ωB97M-V without VV10//ωB97X-D3(BJ) predicts that gaseous SbCl3(OH2) (name: aquatrichloroantimony) (remark: not checked against measurements) has a static electronic polarizability (α_xx + α_yy + α_zz)/3 of 13.9 Å3.

B3LYP-D4/C-PCM gives the second transition state in the aqueous cleavage of the Si-Si bond of Si(OH)3-SiH2OH (a cluster model of silicon) by OH⁻ (3 further explicit waters, etchant at 1 mol/L, associative path; at this point: Si-Si breaks) an internuclear distance of the scissile Si–Si bond to the leaving group of 2.920 Å and an imaginary frequency (absolute value) of 188 cm⁻¹.

rev-vdW-DF2 predicts that OH adlayer on the Si-terminated WSi₂(112) surface (tetragonal phase) (surface cell area 1.24 nm²) has a WF at 0.8 per nm² of 4.58 eV, a mean atoms-in-molecules (Bader) net charge per adsorbate at 0.8 per square nanometre of -0.81 e, a WF at 2.4 per nm² of 4.55 eV, a mean atoms-in-molecules (Bader) net charge per adsorbate at 2.4 per square nanometre of -0.81 e, a WF at 4.8 per nm² of 4.58 eV and a mean atoms-in-molecules (Bader) net charge per adsorbate at 4.8 per square nanometre of -0.81 e.

r²SCAN+rVV10 gives the reaction O-H* + Hf(MeCp)2Me(OMe) → O-Hf(MeCp)2Me* + MeOH (Hf(MeCp)2Me(OMe) = methoxo(methyl)bis(methylcyclopentadienyl)hafnium) on a-Al₂O₃ (7.2 OH/nm²) (2.22 nm² supercell) (remark: this method missed its lab check on barriers; a lower path may exist; includes a rearrangement of the surface; one patch of a glass that a learned potential made; the slab has a lower form) an E_TS − E_IS, with the adsorbed state as initial state (IS) of 0.76 eV.

r²SCAN with HSE06 band edges predicts that a substitutional bismuth impurity at the hafnium site (BiHf) in tetragonal HfO₂ (remark: such peaks were too low in GaN; this method missed its lab check on levels) has an emission peak energy for radiative electron capture in charge state +1 of 3.11 eV.

ωB97X-D3(BJ) predicts that gaseous ZnCl(OAc)⁺ (doublet, rearranged, cation of: (acetato)chlorozinc) has a Zn partial atomic charge (Hirshfeld) of 0.74 e, a Cl partial atomic charge (Hirshfeld) of -0.17 e, a spin population (Hirshfeld) of the zinc atom of 0.00 and a spin population (Hirshfeld) of the chlorine atom of 0.00.

DFT (PBEsol) predicts that antipolar o-HfO₂ (Pbca) with Te substituted at 12.5% of the cation sites (σ = 0, single SQS configuration, Hf₂₈Te₄O₆₄) (remark: not checked against measurements) has an energy relative to the polar orthorhombic Pca2_1 phase of 2.6 meV per formula unit.

ωB97M-V//ωB97X-D3(BJ) gives the gas-phase reaction Mg(CF₃)₂⁻ → Mg(CF₃) + CF₃⁻ (remark: not checked against measurements) a fragmentation energy at 0 K of 2.32 eV.

ωB97M-V/SMD//B3LYP-D4 with no outer waters gives the aqueous conversion of [Sb(C4H3O6)(OH)]⁻ (distorted trigonal pyramidal, singlet, ligand bound by 1 alcohol O and 1 carboxyl O, protonated at alcohol O) to [Sb(C4H3O6)(OH)(H2O)]⁻ (seesaw, singlet, ligand bound by 1 alcohol O and 1 carboxyl O, protonated at alcohol O) (balanced by liquid water; ligand, in any protonation state: L-tartrate) (remark: not checked against measurements) a ΔG°(25 °C) of 6.6 kJ/mol.

transition-state theory on r²SCAN+rVV10 gives the reaction C5H7O2* + NH3 → Hacac + NH2* at a full inhibitor layer of acetylacetone (enol) (bound by Hacac → C5H7O2* + ½ H2; 2.7 per nm²) on bare Cu(111) (1.48 nm² cell, gas at 10 Pa) (remark: this method missed its lab check on layers' densities and losses; includes a rearrangement of the surface; other bonds change too) a log10(r_net / s⁻¹) per site at 150 °C, competing reactions neglected of -3.7, a log10(r_net / s⁻¹) per site at 250 °C, competing reactions neglected of -2.2, a log10(r_net / s⁻¹) per site at 350 °C, competing reactions neglected of -1.5 and a log10(r_net / s⁻¹) per site at 450 °C, competing reactions neglected of -1.1.

DFT (PBEsol) predicts that a substitutional carbon impurity at the silicon site (CSi) in MnP-type NiSi (Pnma, orthorhombic) (remark: not checked against measurements) has a defect relaxation volume of -5.4 Å3, a slope of the defect formation energy versus biaxial strain in the (001) plane (tensile positive) of 110 meV/% and a slope of defect formation energy vs. axial tensile strain, uniaxial stress in the [100] direction of 3 meV/%.

PBEsol ΔSCF on r²SCAN+rVV10 geometries gives a C atom (in C8H10O2Ru; bonded to 3 C and Ru; one of 2 alike) of reacted tricarbonyl(2,3-dimethylbutadiene)ruthenium (split into C8H10O2Ru (on W) and CO (on W)) on pristine W(110) (surface coverage 0.88 nm⁻²) (remark: its lab check passed, but had no case like this; other products may be lower; a charge-transfer final state, so the main line may lie higher) a C 1s core-level binding energy (CLBE, Fermi-level reference, aligned to one measured peak) of 284.89 eV.